{"compound": "CrRh₂Co(100) surface", "space_group": "I4/mmm, no. 139", "system": "film thickness 5.6 Å", "method": "DFT-HSE06", "E_vac − EF [eV]": 4.48}
{"compound": "LaRhGe", "space_group": "C2/m, no. 12", "method": "DFT-HSE06", "calculated bandgap energy [eV]": 0.00}
{"compound": "La5YAg4", "space_group": "P4/mmm", "system": "(110) surface, 10.6 Å film", "method": "r2SCAN+rVV10+SOC", "E_vac − EF [eV]": 2.91}
{"compound": "RuNi6Zn", "space_group": "P4/mmm", "method": "PBEsol+DMFT", "maximum PM-phase persistent d-shell moment [μ_B]": 0.411, "largest unscreened (instantaneous) d-shell local moment [μ_B]": 1.564}
{"compound": "SnGe2Si4", "space_group": "Imm2", "system": "neutral Si vacancy (site 7 of 8), 28-atom cell", "method": "GFN1-xTB (tight binding)", "calculated HOMO-LUMO gap [eV]": 0.000}
{"compound": "Sc₂TaBC", "space_group": "C2, no. 5", "method": "DFT-r2SCAN", "ρ [g/cm³]": 6.316, "average nearest-neighbour interatomic distance [Å]": 2.218, "lattice constant a [Å]": 5.677, "unit cell dimension b [Å]": 10.05, "length of lattice vector c [Å]": 5.706, "interaxial angle β in the conventional cell [deg]": 108.4}
{"compound": "NbW₂S₃Te₃", "space_group": "Cm, no. 8", "system": "two-dimensional crystal, 3L", "method": "rev-vdW-DF2", "density of states within about 0.2 eV of the Fermi energy [states/eV per atom]": 0.413}
{"compound": "CuH₆N₂Br", "space_group": "C2/c, no. 15", "system": "Ge_N, substituted fraction x = 1/12", "method": "HSE06+D3(BJ)", "remark": "doubtful", "total magnetization of the cell [μ_B]": 0.000, "largest local spin magnetic moment μ_spin [μ_B]": 0.000}
{"compound": "RhPoBr", "space_group": "C2/m, no. 12", "method": "rVV10", "G_Hill [GPa]": 17.81, "E_VRH [GPa]": 46.41, "ν_VRH": 0.303}
{"compound": "TiRhZn(11-20) surface", "space_group": "P-3m1, no. 164", "system": "film thickness 8.7 Å", "method": "DFT-PBEsol", "E_vac − EF [eV]": 4.29}
{"compound": "Ag₉Cu₃Sn₄", "space_group": "Pm, no. 6", "method": "r2SCAN+SOC", "remark": "doubtful", "density of states within about 0.4 eV of the Fermi energy [states/eV per atom]": 0.278}
{"compound": "Ti₅RhPd₄(101) surface", "space_group": "P4/mmm, no. 123", "system": "film thickness 8.4 Å", "method": "r2SCAN-L", "density of states within about 0.2 eV of the Fermi energy [states/eV per atom]": 1.210}